First-principles data

We ran PET-OMAD-S (machine-learned potential) on LaAuIn3 [Fmm2] and found that its bulk modulus K is 63 GPa.
When Cu3Al [No. 156] is calculated with r²SCAN+D4, the D(E) averaged from about 0.2 eV below to about 0.2 eV above EF is 0.302 states/eV per atom.
We ran MS0 on ZnHgGeTe4 [No. 5] (remark: doubtful: it includes the strain energy of another functional's geometry) and found that its formation energy referenced to the I-4 phases of Hg2GeTe4 and Zn2GeTe4 is 9.663 meV/atom.
We ran MACE-MPA-0 (machine-learned potential) on Ga substituting for Zn in Sc4Zn [I4/mmm] (1 in 5) and found that its substitution energy is -0.59 eV.
When the (10-10) surface of La3Sb2S [P-3m1] (15.3 Å film) is calculated with DFT-r2SCAN, the mean NN distance is 3.029 Å, the height difference between the highest and lowest nuclei in the film is 14.27 Å and the separation of the closest pair of atoms is 2.769 Å.
We ran PET-OMAD-S+D3(BJ) (machine-learned potential) on W3Mo2S10 [No. 8] and found that its bulk modulus K is 83 GPa.
When substitutional molybdenum on the titanium site in CsCl-type TiRu (1/16 substitution) is calculated with r²SCAN+D3(BJ) (remark: doubtful), the substitution energy is 2.24 eV.
When ditantalum silicide [No. 62] is calculated with AM05, the D(E) averaged from about 0.4 eV below to about 0.4 eV above EF is 0.364 states/eV per atom.
When a (100) slab of BaMnRhP2 [No. 119] (3.9 Å thin film) is calculated with DFT-HSE06, the calculated bandgap energy is 0.00 eV.
We ran rVV10 on MoVPt2Se8 [No. 3] and found that its magnetization M is 0.08 μ_B/atom.
We ran r²SCAN+D3(BJ)-ATM on substitutional antimony on the phosphorus site in Rh4SiP [No. 166] (1/4 substitution) and found that its substitution energy is 2.14 eV.
When a (0001)-cut slab of Pd3Cu (~9 Å thick, outermost Cu replaced by Zn) is calculated with DFT-PBEsol (remark: doubtful), the D(E) averaged from about 0.2 eV below to about 0.2 eV above EF is 1.044 states/eV per atom.
We ran DFT-r2SCAN on Ga substituting for Pt in A15 Mo3Pt [Pm-3n] (1 in 8) and found that its substitution energy is -0.37 eV.
We ran DFT-HSE06 on a (11-20) slab of WMo2Ru3 [No. 187] (8.2 Å thin film) (remark: doubtful: it includes the strain energy of another functional's geometry) and found that its surface formation energy is 2.84 J/m².
We ran DFT-HSE06 on substitutional lead on the tin site in SrSnF6 [No. 225] (1/4 substitution) and found that its calculated largest energy gap near the Fermi level is 6.338 eV and its calculated energy gap between occupied and unoccupied states is 6.338 eV.
When CaMgAg5 [No. 119] is calculated with DFT-PBEsol, the bulk modulus K is 77 GPa.
When a (11-20) slab of Ti2NbAl3 [No. 164] (4.5 Å thin film) is calculated with DFT-PBEsol, the work function is 4.14 eV.
We ran DFT-r2SCAN on IrCo6Ni5 [Cmmm] and found that its D(E) averaged from about 0.4 eV below to about 0.4 eV above EF is 0.856 states/eV per atom, its electron spin polarization in an energy window around EF is -63.12 % and its largest atomic spin magnetic moment is 2.020 Bohr magnetons.
We ran DFT (LDA) on a (100) slab of SrAgAl2Si [No. 44] (4.2 Å thin film) and found that its work function is 3.66 eV.
When Gd2Pd4Si3Ge [No. 38] is calculated with HISS, the D(E) averaged from about 0.4 eV below to about 0.4 eV above EF is 0.348 states/eV per atom, the electron spin polarization in an energy window around EF is -5.88 %, the largest atomic spin magnetic moment is 7.116 Bohr magnetons and the formation energy referenced to the I4/mmm phases of GdPd2Si2 and GdPd2Ge2 is -1.299 meV/atom.
We ran PBEsol+U on a neutral fluorine-site vacancy (site 1 of 3) in Mn3ZnF8 [No. 21] (36-atom simulation cell) (remark: not the ground state) and found that its total magnetic moment per cell is 44 Bohr magnetons and its largest atomic spin magnetic moment is 4.721 Bohr magnetons.
When a (100) film of CaY2Zn2 (about 12 Å thick (on the ordered crystal's own axes), with Sc for the outermost Y) is calculated with DFT-PBEsol, the D(E) averaged from about 0.2 eV below to about 0.2 eV above EF is 1.144 states/eV per atom.
We ran DFT-r2SCAN on substitutional silicon on the copper site in B2 PdCu (dopant: Si, 6.25%) and found that its D(E) averaged from about 0.4 eV below to about 0.4 eV above EF is 0.513 states/eV per atom.
We ran DFT-r2SCAN on a neutral platinum-site vacancy (8-fold site) in Pt3NiAl4 [No. 123] (32-atom simulation cell) and found that its D(E) averaged from about 0.4 eV below to about 0.4 eV above EF is 0.360 states/eV per atom.